Q: What does MACE-MPA-0 (machine-learned potential) give for AuInSn2 (P4mm)?
A: The lowest optical phonon at the zone centre (negative if imaginary) is 18.68 cm⁻¹.

Task: estimate the GGA-PBEsol result for SrLuAgSe₃ (Cmcm, no. 63).
Answer: lowest optical phonon at the zone centre (negative if imaginary) 37.26 cm⁻¹

Task: estimate the optPBE-vdW result for BiSbAs₂ (R3m, no. 160).
Answer: lowest optical phonon at the zone centre (negative if imaginary) 37.25 cm⁻¹

Task: estimate the GGA-PBEsol result for NiZnSn2O6 (R3).
Answer: lowest optical phonon at the zone centre (negative if imaginary) 122.4 cm⁻¹

Task: estimate the r²SCAN result for SrNiZnAl₂ (I4mm, no. 107) (on the lattice of SrPtZnAl2).
Answer: lowest optical phonon at the zone centre (negative if imaginary) 111.8 cm⁻¹

Task: estimate the PET-OMAD-S (machine-learned potential) result for L12 NbRu₃ (+1% uniaxial strain along [001]).
Answer: lowest optical phonon at the zone centre (negative if imaginary) 144.4 cm⁻¹

Q: What does r2SCAN+rVV10 give for CaReBr₅Cl (P1, no. 1) (remark: not the ground state)?
A: The lowest optical phonon at the zone centre (negative if imaginary) is 28.51 cm⁻¹.

Q: What does MACE-MPA-0 (machine-learned potential) give for SrLa₂TiO₆ (C2/m, no. 12)?
A: The lowest optical phonon at the zone centre (negative if imaginary) is -62.59 cm⁻¹.

Task: estimate the r2SCAN+D3(BJ) result for Te₂Se (P6₃mc, no. 186) (at 3 GPa).
Answer: lowest optical phonon at the zone centre (negative if imaginary) 28.18 cm⁻¹

Q: What does r²SCAN give for PbTa₂O₆ (P4/mmm, no. 123) (remark: doubtful: two programs disagree under PBEsol)?
A: The lowest optical phonon at the zone centre (negative if imaginary) is -57.13 cm⁻¹.

Task: estimate the HSE result for Cr₂Mn₃Al (P4/mmm, no. 123) (at 5 GPa).
Answer: lowest optical phonon at the zone centre (negative if imaginary) 164.9 cm⁻¹

Q: What does Stillinger-Weber (force field) give for ordered ZnS₀.₄Se₀.₄Te₀.₂ (R3m, no. 160) (+3% biaxial strain in the (10-10) plane, other dimensions held)?
A: The lowest optical phonon at the zone centre (negative if imaginary) is 46.00 cm⁻¹.

Q: What does PET-OMat-S (machine-learned potential) give for TiIrRhAl (I4̄m2, no. 119)?
A: The lowest optical phonon at the zone centre (negative if imaginary) is 128.5 cm⁻¹.

Task: estimate the GGA-PBEsol result for Ga5As2Sb3 (R-3m) (on the lattice of In5As2Sb3).
Answer: lowest optical phonon at the zone centre (negative if imaginary) -26.67 cm⁻¹

Task: estimate the r²SCAN result for Al₃NAs₂ (P3m1, no. 156).
Answer: lowest optical phonon at the zone centre (negative if imaginary) 49.44 cm⁻¹

Task: estimate the PET-OMat-S (machine-learned potential) result for Pt5Zn (P4/mmm).
Answer: lowest optical phonon at the zone centre (negative if imaginary) 47.97 cm⁻¹

Q: What does HSE give for Mg₄AgAl (I422, no. 97)?
A: The lowest optical phonon at the zone centre (negative if imaginary) is 95.48 cm⁻¹.

Task: estimate the r²SCAN result for ordered In₀.₂₅Ga₀.₂₅Al₀.₅N (C2/m, no. 12).
Answer: lowest optical phonon at the zone centre (negative if imaginary) 144.0 cm⁻¹

Q: What does r²SCAN give for Ag₂HgGeTe₄ (I4̄, no. 82) (+0.75% biaxial strain in the (001) plane)?
A: The lowest optical phonon at the zone centre (negative if imaginary) is 20.00 cm⁻¹.

Task: estimate the GGA-PBEsol result for MgLa3Y2 (P4/mmm).
Answer: lowest optical phonon at the zone centre (negative if imaginary) 50.53 cm⁻¹

Q: What does PET-MAD-S 1.6+D3(BJ) (machine-learned potential) give for AsF₃ (Pna2₁, no. 33) (at 4.5 GPa)?
A: The lowest optical phonon at the zone centre (negative if imaginary) is 20.28 cm⁻¹.

Task: estimate the GGA-PBEsol result for ZrIrRhNi (Pmmm, no. 47).
Answer: lowest optical phonon at the zone centre (negative if imaginary) 142.2 cm⁻¹, electron-phonon coupling constant λ 0.326 and electrons' mean free path at 300 K 6.675 nm

Q: What does PET-OMAD-S (machine-learned potential) give for ordered Ga₀.₆Al₀.₄P₀.₆Sb₀.₄ (R3m, no. 160)?
A: The lowest optical phonon at the zone centre (negative if imaginary) is 40.15 cm⁻¹, the mean lattice thermal conductivity at 300 K is 14.53 W/(m K), the lattice thermal conductivity across the c axis at 300 K is 17.38 W/(m K) and the mean lattice thermal conductivity at 300 K with a single isotope of each element is 14.78 W/(m K).

Task: estimate the rVV10 result for CdGe2I6 (C2/m).
Answer: lowest optical phonon at the zone centre (negative if imaginary) 34.55 cm⁻¹